Simulation summary

r2SCAN gives Zr5PtSb3 (P63/mcm, #193) a states at the Fermi level of 0.55 per eV per atom. r2SCAN+rVV10 predicts that Cs2LaNdSe4 (P2/m, #10) has an electron mass (along b) of 0.52 m_e, an electron mass (at 9° from a) of 0.53 m_e and an electron mass (at 9° from the normal to the ab plane) of 0.64 m_e. r2SCAN+rVV10 predicts that C24H26N4O14Zn (P-1) has an electron density of states mass of 13 m_e, an effective density of conduction states at 300 K of 1.2e+21 per cm³, a distance to the next conduction band of 0.05 eV, a hole density of states mass of 16 m_e, an effective density of valence states at 300 K of 1.5e+21 per cm³ and a distance to the next valence band of 0.34 eV. r2SCAN+U+rVV10 predicts that MnGe3Cl8 (P1, #1) has a volume of 25.8 Å³ per atom. r2SCAN gives Na5Y4Si4O16F (I-4, #82) a bulk over shear modulus of 2.13, a longitudinal sound speed of 6.91 km/s, a transverse sound speed of 3.72 km/s, a mean sound speed of 4.15 km/s, a Debye temperature of 539 K and a minimum lattice thermal conductivity of 1.5 W/(m K). r2SCAN predicts that Sr3Ag3Ga8 (Immm, #71) has a shear modulus of 35.7 GPa, a Young's modulus of 89.4 GPa, a Poisson ratio of 0.25, a density of 6.50 g/cm³, a hydrostatic bulk modulus of 60.3 GPa and a universal anisotropy index of 0.54. r2SCAN gives Ru2Pt3 (R-3m) a states at the Fermi level per eV per atom of its element (Ru 4d) of 0.95 and a states at the Fermi level per eV per atom of its element (Pt 5d) of 0.93. r2SCAN gives Ti5Pd4P4 (I4/m) a width of hyperbolic range of 0.00 eV and a mean interband ε2 from 800 to 2500 nm of 38.